DFT results

compound & symmetry & method & calculated band gap [eV] \\
\hline
CrVO3 & R-3 & r2SCAN+U & 1.2 \\